Computed values

* adsorbed AlO on Al/Ru-terminated RuAl(110): rev-vdW-DF2 net atoms-in-molecules (AIM) charge of the adsorbate -0.38 e, work function change upon adsorption at one adsorbate per 1.01 nm² -0.22 eV, maximum harmonic vibrational wavenumber of the adsorbate 459 cm⁻¹
* thermal ALD of MoSi2 by sequential Mo(PF3)6, then SiH4, then H2 exposures on Mo/Si-terminated tetragonal-phase MoSi2(110), doses: 10 Pa for 2 s then 100 Pa for 10 s then 100 Pa for 10 s, with 5 s purges: a mean-field microkinetic model on RPBE//rev-vdW-DF2 (worse than guessing on published processes) (remark: this model missed its lab check; no growth of MoSi2; that may be false, as this functional puts deposition too far uphill) net areal density of Mo atoms added per cycle at 100 °C 0.00 atoms/nm², net areal density of Si atoms added per cycle at 100 °C 0.00 atoms/nm², net areal density of Mo atoms added per cycle at 200 °C 0.00 atoms/nm², net areal density of Si atoms added per cycle at 200 °C 0.00 atoms/nm², net areal density of Mo atoms added per cycle at 300 °C 0.00 atoms/nm², net areal density of Si atoms added per cycle at 300 °C 0.00 atoms/nm²